First-principles data

r2SCAN predicts that BaMg₂ (Fd3̄m) has a real dielectric function ε1(633 nm) of -10 and an imaginary part of the dielectric function at 633 nm of 8.7.